According to r2SCAN meta-GGA, SrLaMnSbO<sub>6</sub> in Pc has a strength of the strongest infrared line of 960 km/mol per formula unit, a strength per volume of all the infrared lines of 57.00 km/mol per Å³, a share of the strongest infrared line in the strength of all of 13 % and a highest vibration at Γ, without the longitudinal shift of 637 cm⁻¹. At the r2SCAN meta-GGA level, Cu<sub>2</sub>CdGeTe<sub>3</sub>S in Cm shows a lattice thermal conductivity along a at 300 K by the Boltzmann equation in r2SCAN of 4.21 W/(m K), a lattice thermal conductivity along b at 300 K by the Boltzmann equation in r2SCAN of 3.91 W/(m K), a lattice thermal conductivity along c at 300 K by the Boltzmann equation in r2SCAN of 3.76 W/(m K), a free path beyond which half of the heat is carried at 300 K by the Boltzmann equation in r2SCAN of 112.7 nm, a mean lattice thermal conductivity with one isotope of each element at 300 K by the Boltzmann equation in r2SCAN of 3.88 W/(m K) and a share of the heat-carrying phonons' scattering that is by four-phonon collisions at 300 K by the Boltzmann equation in r2SCAN of 13.2 %. At the r2SCAN's bands fitted to HSE06's (with spin-orbit coupling) level, LaRhSe3 in Pnma shows a band gap of the bands used, in HSE06 with spin-orbit coupling of 0.65 eV. According to r2SCAN+D4, LaLuPt in P4/nmm has a calculated band gap of 0.00 eV. At the r2SCAN meta-GGA level, the (10-1) surface of WSeCl3 in C2/m shows a surface energy of 0.05 J/m2. At the isotropic Eliashberg theory in r2SCAN level, LaPd in Cmcm shows a superconducting temperature by isotropic Eliashberg theory in r2SCAN, with any correction for spin-orbit coupling of 0.3 K. At the r2SCAN meta-GGA level, RaP<sub>8</sub> in P-1 shows a formation energy of -0.38 eV/atom. At the r2SCAN meta-GGA level, the (105) surface of Fe5Ni2 in I4/mmm shows a work function of 4.47 eV. According to r2SCAN meta-GGA, Sm2Cr2Fe15 in R-3m has a shear modulus of 69 GPa and a Young's modulus of 176 GPa. According to HSE06 hybrid DFT, LaPrS<sub>3</sub> in Pnma (temperature: 300) has a lattice thermal conductivity along c at 300 K by the Boltzmann equation in HSE06 of 1.74 W/(m K). According to HSE06+D3, MoTeS in P-3m1 (temperature: 300) has a lattice thermal conductivity in its best direction at 300 K by the Boltzmann equation in HSE06 of 47.06 W/(m K), a mean lattice thermal conductivity with one isotope of each element at 300 K by the Boltzmann equation in HSE06 of 37.01 W/(m K), a share of the heat-carrying phonons' scattering that is by four-phonon collisions at 300 K by the Boltzmann equation in HSE06 of 2.0 %, a free path beyond which half of the heat is carried at 300 K by the Boltzmann equation in HSE06 of 127.5 nm, a lattice thermal conductivity along a at 300 K by the Boltzmann equation in HSE06 of 47.06 W/(m K) and a lattice thermal conductivity along b at 300 K by the Boltzmann equation in HSE06 of 47.06 W/(m K). At the r2SCAN meta-GGA level, HfZrO in P2<sub>1</sub>/c shows a phonon-limited resistivity at 300 K along the best direction in r2SCAN of 30.80 μΩ cm. At the r2SCAN meta-GGA level, Hf<sub>3</sub>Tc<sub>2</sub>Tl in P4/mmm shows a formation energy of -0.41 eV/atom. According to r2SCAN meta-GGA, PrYCo<sub>4</sub> in F-43m has a density of 8.06 g/cm³, an energy above competing phases of 121 meV/atom and a states at Fermi level of 1.03 per eV per atom. According to r2SCAN+U, with HSE06's ε∞, Fe<sub>5</sub>(PO<sub>4</sub>)<sub>4</sub> in P-1 has a highest vibration at Γ, with the longitudinal shift of 1204 cm⁻¹. At the strained cells' levels (r2SCAN, without spin-orbit coupling) level, ordered CuIn<sub>0.5</sub>Al<sub>0.5</sub>Te<sub>2</sub> in I-4 shows a holes' deformation potential of 1.9 eV.